Calculated properties

Within r²SCAN, B2 cobalt monosilicide is found to have a near-Fermi-level density of states (DOS, window half-width ≈ 0.2 eV) of 0.344 states/eV per atom, a Fermi-surface average of v$_{F}$ of 3.397 10⁵ m/s, a degree of spin polarisation around E$_{F}$ of -46.35 %, an isotropic shear modulus μ (Hill approximation) of 86.24 GPa, a polycrystalline Young's modulus (Hill) of 228.7 GPa and an elastic tensor component C$_{11}$ of 312.0 GPa.

Ta2CN [C2/m] was studied in vdW-DF-cx, where its near-Fermi-level density of states (DOS, window half-width ≈ 0.2 eV) equals 0.306 states/eV per atom.

Within PBE+D3(BJ), tantalum(IV) oxide [R3m] is found to have a near-Fermi-level density of states (DOS, window half-width ≈ 0.2 eV) of 0.908 states/eV per atom, a Fermi-surface average of v$_{F}$ of 1.813 10⁵ m/s, an orientationally averaged unscreened plasma frequency of 2.950 eV, an intraband plasma frequency ω$_{p}$ (E ∥ ab) of 3.600 eV, a bare c-axis plasma frequency ω$_{p}$,c of 0.434 eV and an orientation-averaged ρλ product of 11.67 10⁻¹⁶ Ω m².

TaW$_{3}$N$_{4}$ [Amm2] (+1% biaxial strain in the (001) plane) was studied in r²SCAN, where its near-Fermi-level density of states (DOS, window half-width ≈ 0.2 eV) equals 0.444 states/eV per atom, its total energy per atom referenced to zero strain equals 5.018 meV per atom and its average in-plane stress (tensile positive) equals 7.830 GPa.

Within r²SCAN, RuIrO$_{4}$ [Cmmm] (-2.25% biaxial strain in the (100) plane, other dimensions held) is found to have a near-Fermi-level density of states (DOS, window half-width ≈ 0.2 eV) of 0.414 states/eV per atom, a total energy per atom referenced to zero strain of 28.65 meV per atom and an average in-plane stress (tensile positive) of -19.97 GPa.

Within r²SCAN, copper(I) gallium oxide [R3m] (+1.5% uniaxial strain along [11-20]) is found to have a near-Fermi-level density of states (DOS, window half-width ≈ 0.2 eV) of 0.329 states/eV per atom.

Within DFT-LDA, HfMoN$_{2}$ [P-6m2] (-2% uniaxial strain along [1-100]) is found to have a near-Fermi-level density of states (DOS, window half-width ≈ 0.2 eV) of 0.270 states/eV per atom and a Fermi-surface average of v$_{F}$ of 2.666 10⁵ m/s.

Within GGA-PBEsol, WMo [C2/m] (+0.5% uniaxial strain along [010]) is found to have a near-Fermi-level density of states (DOS, window half-width ≈ 0.2 eV) of 0.542 states/eV per atom, a total energy per atom referenced to zero strain of 0.425 meV per atom and a uniaxial stress σ (positive in tension) of 1.823 GPa.

NbNCl [Pmn21] was studied in r²SCAN, where its near-Fermi-level density of states (DOS, window half-width ≈ 0.2 eV) equals 0.346 states/eV per atom.

TiSn$_{2}$ [I4/mcm] (on the lattice of MnSn2) was studied in r²SCAN, where its near-Fermi-level density of states (DOS, window half-width ≈ 0.2 eV) equals 0.593 states/eV per atom.

PbCrO$_{3}$ [Pm-3m] (on the lattice of PbVO3) was studied in r²SCAN, where its near-Fermi-level density of states (DOS, window half-width ≈ 0.2 eV) equals 0.504 states/eV per atom, its degree of spin polarisation around E$_{F}$ equals 99.95 % and its maximum local spin moment equals 2.211 Bohr magnetons. Experiment gives unstrained PbCrO3 (cubic perovskite, Pm-3m) an ordered moment of 2.1 μB (for Cr).

Within GGA-PBEsol, antiperovskite Co$_{3}$SnC (+1.2% biaxial strain in the (001) plane) is found to have a near-Fermi-level density of states (DOS, window half-width ≈ 0.2 eV) of 0.803 states/eV per atom, a degree of spin polarisation around E$_{F}$ of -18.92 % and a maximum local spin moment of 0.604 Bohr magnetons.

bismuth oxytelluride [I4/mmm] was studied in GGA-PBEsol, where its near-Fermi-level density of states (DOS, window half-width ≈ 0.2 eV) equals 0.045 states/eV per atom.

hexagonal rhenium diboride [P6$_{3}$/mmc] (+1% uniaxial strain along [1-100]) was studied in PBEsol+SOC, where its near-Fermi-level density of states (DOS, window half-width ≈ 0.2 eV) equals 0.218 states/eV per atom.

Cu2Al3 [Immm] was studied in PBE+D3(BJ), where its near-Fermi-level density of states (DOS, window half-width ≈ 0.2 eV) equals 0.349 states/eV per atom.

TiNbSe$_{4}$ [R-3m] was studied in GGA-PBEsol, where its near-Fermi-level density of states (DOS, window half-width ≈ 0.2 eV) equals 0.766 states/eV per atom.

Ti$_{5}$CN$_{4}$ [I4/m] (on the lattice of Hf5CN4) was studied in SCAN, where its near-Fermi-level density of states (DOS, window half-width ≈ 0.2 eV) equals 0.420 states/eV per atom.

Zr3Ag3Cd2 [Pmm2] was studied in DFT-LDA, where its near-Fermi-level density of states (DOS, window half-width ≈ 0.2 eV) equals 0.653 states/eV per atom.

Ba2CoNiSe4 [P4mm] (on the lattice of Ba2CoNiS4) was studied in GGA-PBE, where its near-Fermi-level density of states (DOS, window half-width ≈ 0.2 eV) equals 0.555 states/eV per atom.

alpha-elemental magnesium was studied in r²SCAN, where its near-Fermi-level density of states (DOS, window half-width ≈ 0.2 eV) equals 0.347 states/eV per atom and its Fermi-surface average of v$_{F}$ equals 10.16 10⁵ m/s.

Within DFT-LDA, WTa2 [P-3m1] is found to have a near-Fermi-level density of states (DOS, window half-width ≈ 0.2 eV) of 0.934 states/eV per atom and a Fermi-surface average of v$_{F}$ of 5.032 10⁵ m/s.

Fe4RhCo3 [P4/mmm] (at 9 GPa) was studied in optB86b-vdW, where its near-Fermi-level density of states (DOS, window half-width ≈ 0.2 eV) equals 0.888 states/eV per atom, its degree of spin polarisation around E$_{F}$ equals -62.92 % and its maximum local spin moment equals 2.730 Bohr magnetons.

Within GGA-PBEsol, LiC6 [P6/mmm] (-3% biaxial strain in the (0001) plane) is found to have a near-Fermi-level density of states (DOS, window half-width ≈ 0.2 eV) of 0.157 states/eV per atom, a total energy per atom referenced to zero strain of 59.77 meV per atom and an average in-plane stress (tensile positive) of -38.37 GPa.

manganese monotelluride [Fm-3m] was studied in GGA-PBE (remark: not the ground state; doubtful), where its near-Fermi-level density of states (DOS, window half-width ≈ 0.2 eV) equals 0.744 states/eV per atom and its Fermi-surface average of v$_{F}$ equals 5.303 10⁵ m/s.